LAK + defect scattering theory run on WAl5 (space group #182), O_i-V_W associate (remark: not checked against measurements; only the initial slope, as a whole at.% may add far less) finished: residual resistivity in the dilute limit (averaged over directions) = 116 μΩ cm per at.%
RPBE + defect scattering theory run on LuAl3 (space group #221), C_i-V_Al associate (remark: not checked against measurements) finished: residual resistivity in the dilute limit = 17.8 μΩ cm per at.%